Computed values

We ran r2SCAN on r2SCAN+rVV10 geometries on a surface O atom (bonded to Si, and to Hf of the adsorbate; 3.3 Å below the adsorbate-free surface's top heavy atom) beside the adsorbed product of the step O-H* + HfCl4 → O-HfCl3* + HCl on SiO2(101) (α-cristobalite, OSiMe3: 2.4 nm⁻², OH: 2.4 nm⁻²) (surface coverage 0.61 nm⁻²) (remark: one of several forms of this termination; the product may have lower forms) and found that its Bader charge of O (ground state) is -1.40 e and its Bader charge of O (with the core hole, counting its charge) is -0.81 e.